{"compound": "amorphous In-Zn-O with In:Zn = 1:3", "system": "O atom (neighbours Zn at 2.01 Å (which has 4 O), Zn at 2.03 Å (4 O), In at 2.20 Å (5 O), In at 2.32 Å (6 O); 3.14 Å from the defect) at an O vacancy (charge +1; the missing O was bonded to 4 Zn; nearest metals Zn at 1.9 Å, Zn at 2.1 Å, Zn at 2.3 Å, Zn at 2.4 Å and Zn at 3.4 Å)", "method": "LAK on r²SCAN geometries", "remark": "not checked against measurements; a learned potential made the glass; the structure isn't a minimum in HSE06; it may ionize in a larger cell; this form is never the stable one in HSE06", "isotropic component of the ¹⁷O hyperfine tensor [MHz]": -35.4, "smallest-magnitude ¹⁷O A-tensor principal component [MHz]": -29.6, "principal ¹⁷O HFCC (middle in magnitude) [MHz]": -29.6, "principal ¹⁷O HFCC (largest in magnitude) [MHz]": -46.9}